BaZn4GeSi2 (P4/mmm)
functional: hybrid DFT (HSE06)
ΔE$_{f}$: -0.20 eV per atom

InBiS2 (R3m)
functional: PET-OMAD-S (machine-learned potential)
ΔE$_{f}$: -0.36 eV per atom